Calculated properties

* Fe2Mo3O12 (Pbcn): r²SCAN+U ferromagnetic stabilization energy relative to the lowest competing magnetic order -7 meV per magnetic atom
* rhombohedral TbCeSe3 (R3c): DFT-r2SCAN (remark: 4f moments left out) ferromagnetic stabilization energy relative to the lowest competing magnetic order -1 meV per magnetic atom
* orthorhombic Ir2Gd3Te (Pmn21): r²SCAN+rVV10 (remark: the magnetic order is undecided) ferromagnetic stabilization energy relative to the lowest competing magnetic order 0.0 meV per magnetic atom
* tetragonal Al2Re (I4/mmm): DFT-r2SCAN ferromagnetic stabilization energy relative to the lowest competing magnetic order 12 meV per magnetic atom
* tetragonal AlPtCoMn (P4/nmm): DFT-r2SCAN ferromagnetic stabilization energy relative to the lowest competing magnetic order 62 meV per magnetic atom
* monoclinic IrTi11O24 (C2): r²SCAN+U (remark: the magnetic order is undecided) ferromagnetic stabilization energy relative to the lowest competing magnetic order 0.0 meV per magnetic atom
* trigonal AlCo3Fe2 (P-3m1): DFT-r2SCAN ferromagnetic stabilization energy relative to the lowest competing magnetic order 141 meV per magnetic atom
* triclinic NiAlO5As (P-1): r²SCAN+U ferromagnetic stabilization energy relative to the lowest competing magnetic order -4.3 meV per magnetic atom
* Mo20FeSi42 (P2): DFT-r2SCAN ferromagnetic stabilization energy relative to the lowest competing magnetic order -12.9 meV per magnetic atom
* orthorhombic V4AlMg2LiO8 (C222): r²SCAN+U ferromagnetic stabilization energy relative to the lowest competing magnetic order -252 meV per magnetic atom
* Ba15Cu8CdW8O48 (P-4m2): r²SCAN+U ferromagnetic stabilization energy relative to the lowest competing magnetic order -20.6 meV per magnetic atom
* monoclinic Mg2Cu8GdLiSi4Te4Se12 (Pm): DFT-r2SCAN (remark: the magnetic order is undecided) ferromagnetic stabilization energy relative to the lowest competing magnetic order -1 meV per magnetic atom
* trigonal Fe3NdBa2O9 (P-3c1): r²SCAN+U (remark: 4f moments left out) ferromagnetic stabilization energy relative to the lowest competing magnetic order -14 meV per magnetic atom
* Ag3CrF6 (R-3): DFT-r2SCAN (remark: the magnetic order is undecided) ferromagnetic stabilization energy relative to the lowest competing magnetic order 0.0 meV per magnetic atom
* La12AlGe8Si3 (Amm2): DFT-r2SCAN ferromagnetic stabilization energy relative to the lowest competing magnetic order -12 meV per magnetic atom
* rhombohedral MoAl3O6 (R32): r²SCAN+U ferromagnetic stabilization energy relative to the lowest competing magnetic order -697 meV per magnetic atom
* Fe2CrO4 (P4122): r²SCAN+U (remark: the magnetic order is undecided) ferromagnetic stabilization energy relative to the lowest competing magnetic order -76 meV per magnetic atom
* triclinic V19S36 (P1): DFT-r2SCAN ferromagnetic stabilization energy relative to the lowest competing magnetic order 7 meV per magnetic atom
* KMoO3 (Pm-3m): DFT-r2SCAN (remark: the magnetic order is undecided) ferromagnetic stabilization energy relative to the lowest competing magnetic order 0.0 meV per magnetic atom
* trigonal Mn2La2Ca2O9 (P321): DFT-HSE06 (remark: the magnetic order is undecided) ferromagnetic stabilization energy relative to the lowest competing magnetic order -3 meV per magnetic atom
* monoclinic Mo12Mg11O48 (C2/m): r²SCAN+U ferromagnetic stabilization energy relative to the lowest competing magnetic order -1 meV per magnetic atom
* triclinic Re2WRuNi2O11F (P-1): DFT-r2SCAN ferromagnetic stabilization energy relative to the lowest competing magnetic order -17 meV per magnetic atom
* tetragonal Al5V2Ge (P4/mmm): DFT-r2SCAN ferromagnetic stabilization energy relative to the lowest competing magnetic order -38 meV per magnetic atom
* LiGdHg7Zn7Se8S8 (Cm): r²SCAN+rVV10 (remark: the magnetic order is undecided) ferromagnetic stabilization energy relative to the lowest competing magnetic order 0.0 meV per magnetic atom
* triclinic Dy5MoB6O18 (P-1): DFT-r2SCAN (remark: 4f moments left out; the magnetic order is undecided) ferromagnetic stabilization energy relative to the lowest competing magnetic order 0.0 meV per magnetic atom
* hexagonal RuFeP (P-62m): DFT-r2SCAN ferromagnetic stabilization energy relative to the lowest competing magnetic order 12 meV per magnetic atom
* NiAs-type CoSb: DFT-r2SCAN ferromagnetic stabilization energy relative to the lowest competing magnetic order -13.8 meV per magnetic atom
* PbNi2Re2TeO14 (P3): r²SCAN+U+rVV10 ferromagnetic stabilization energy relative to the lowest competing magnetic order -2 meV per magnetic atom
* Fe2Co2GaTe (P-6): DFT-r2SCAN ferromagnetic stabilization energy relative to the lowest competing magnetic order 33 meV per magnetic atom